compound, space group, case, theory, remark, result
LiFeNbO4, Imma, -, LDA, -, unit cell dimension a 5.806 angstrom; length of lattice vector b 6.081 angstrom; c-axis lattice parameter 8.480 angstrom; crystal density 4.874 g/cm3; average distance from each atom to its closest neighbor 1.976 angstrom; shortest Li–neighbor distance in the first coordination shell 1.967 angstrom
SrPd2AsP, I4mm, -, PET-MAD-S 1.6 (machine-learned potential), -, c44 44.48 GPa; Poisson's ratio (Voigt–Reuss–Hill average) 0.298; isotropic aggregate VP 4.355 km s⁻¹; S-wave velocity of the polycrystalline material 2.337 km s⁻¹; θD from elastic constants 292.2 K
AgBr₄Sc, P2/m, -, PBE+D3(BJ), -, mh* (harmonic average over directions) 1.009 m0; Hill-averaged shear modulus GH 6.94 GPa; E_Hill 18.30 GPa; Poisson's ratio (Voigt–Reuss–Hill average) 0.318
CdZn2Se3, P3m1, +1% uniaxial strain along [11-20], r2SCAN, -, unit cell dimension a 4.094 angstrom; c-axis lattice parameter 20.34 angstrom; crystal density 5.361 g/cm3; average distance from each atom to its closest neighbor 2.485 angstrom; shortest Cd–neighbor distance in the first coordination shell 2.604 angstrom; distance from cadmium to the furthest atom in its first coordination sphere 2.643 angstrom
KAu3S2, C2/m, +1.5% uniaxial strain along [001], PBE0@PBE, -, calculated energy band gap 2.77 eV
yttrium monoaluminate, R32, uniaxially strained by -2% along [0001], SCAN, doubtful, mh* (harmonic average over directions) 1.727 m0
zirconium disulphide, -, 2D sheet, PBEsol, -, ionization potential 6.38 eV
Magnéli phase O₉V₅, -, biaxially strained by +1.6% in the (001) plane, PBEsol, -, distance from vanadium to the furthest atom in its first coordination sphere 2.109 angstrom; strain perpendicular to the (001) plane -1.269 %